DFT results

HSE06 hybrid DFT run on N in place of As at the interface of Al(001) on GaAs(001), ending in As, 1.56×10¹⁴ per cm² (remark: an idealized interface; the same calculation in r2SCAN failed its lab check on Si and Ge) finished: electron barrier height = 0.55 eV, p-type Schottky barrier height = 0.80 eV
a dielectric-dependent hybrid + SOC run on β-Al0.25Ga1.75O3/β-Al0.25In0.25Ga1.5O3 on β-Ga2O3(001) finished: Ec(β-Al₀.₂₅In₀.₂₅Ga₁.₅O₃) - Ec(β-Al₀.₂₅Ga₁.₇₅O₃) = -0.195 eV, calculated Eg(β-Al₀.₂₅Ga₁.₇₅O₃) = 5.231 eV, calculated Eg(β-Al₀.₂₅In₀.₂₅Ga₁.₅O₃) = 5.036 eV
r²SCAN+rVV10 with HSE06 band edges run on film of Ag₃AsS₃(11-20) (R3c) on CaCd₂P₂(10-11) (P-3m1) finished: Ev(Ag₃AsS₃) - Ev(CaCd₂P₂) = -0.23 eV, Ec(Ag₃AsS₃) - Ec(CaCd₂P₂) = -0.07 eV
r²SCAN+rVV10 run on PtCoO₂(01-12) (R-3m)/Nb₃B₄(011) (Immm) junction finished: ideal work of separation (W_sep) = 3.74 J/m², shortest nearest-neighbor distance across the interface = 2.00 Å, Φ(PtCoO₂) − Φ(Nb₃B₄) = 0.71 eV
HSE06 + SOC run on InP/In₀.₆₂₅Ga₀.₃₇₅As₀.₉₃₇₅P₀.₀₆₂₅ heterojunction, pseudomorphic on InP(110) finished: Ec(In₀.₆₂₅Ga₀.₃₇₅As₀.₉₃₇₅P₀.₀₆₂₅) - Ec(InP) = -0.317 eV, Ev(InP) - Ev(In₀.₆₂₅Ga₀.₃₇₅As₀.₉₃₇₅P₀.₀₆₂₅) = -0.461 eV, calculated Eg(InP) = 1.384 eV, calculated Eg(In₀.₆₂₅Ga₀.₃₇₅As₀.₉₃₇₅P₀.₀₆₂₅) = 0.606 eV
r²SCAN with hybrid band edges run on a-Hf₀.₈Si₀.₂O₁.₄₅N₀.₃₆/4H-SiC gate stack (remark: a learned potential made the glass; this method failed a lab check: barrier for electrons) finished: CBO (Hf₀.₈Si₀.₂O₁.₄₅N₀.₃₆ relative to 4H-SiC) = 0.734 eV
r²SCAN with HSE06 band edges run on 3C-SiC(100) with a ScNi₂ overlayer (remark: this method failed its lab check) finished: electron barrier height = 0.75 eV, hole barrier height = 1.47 eV
r²SCAN+rVV10 with HSE06 band edges run on TiGe₂(111) (Fddd) contact to AlN(10-10) (P6₃mc) (remark: this method failed a lab check: a barrier's change between two metals on one substrate) finished: electron barrier height = 2.33 eV, hole barrier height = 3.32 eV
r²SCAN+rVV10 run on Mo-terminated MoB₂(0001)–Cu(001) interface finished: separation work = 4.17 J/m², min(W_sep, 2γ_metal) = 4.04 J/m², Young–Dupré contact angle = 0 deg, interface distance d_int = 2.11 Å
r²SCAN+rVV10 with HSE06 band edges run on Cr₃C₂(100) (Pnma) contact to MoSe₂(0001) (P6₃/mmc) (remark: this method failed a lab check: a barrier's change between two metals on one substrate) finished: electron barrier height = 0.59 eV, hole barrier height = 0.82 eV
r²SCAN+rVV10 run on S-terminated Ti₂SC(0001)–Cu(001) interface finished: separation work = 2.08 J/m², min(W_sep, 2γ_metal) = 2.08 J/m², Young–Dupré contact angle = 88 deg, interface distance d_int = 1.99 Å
r²SCAN+rVV10 run on Fm-3m BaTe(100) on C2/c ZnSiO3(110) finished: ideal work of separation (W_sep) = 0.82 J/m², shortest nearest-neighbor distance across the interface = 2.46 Å, interfacial dipole = -1.97 eV
r2SCAN meta-GGA run on MoRh3 on CdZnTe2(001) finished: interfacial energy per unit area (γ_int) = 0.92 J/m²
r²SCAN with HSE06 band edges run on Zr3Hf on amorphous SiO2 (remark: a learned potential made the glass; doubtful) finished: hole barrier height = 5.471 eV
r²SCAN with HSE06 band edges run on InP(100) with an ErSb overlayer (remark: this method failed a lab check: a barrier's change between two contacts on one III–V crystal; this method failed a lab check: a barrier's change between two nitrides or other such compounds on Si or Ge; 4f levels left out) finished: electron barrier height = 0.32 eV, hole barrier height = 1.02 eV
r²SCAN+rVV10 run on Cmcm HfSi2(001) on R3m InGaZnO4(11-20) (remark: this method failed a lab check: work of separation) finished: ideal work of separation (W_sep) = 1.47 J/m²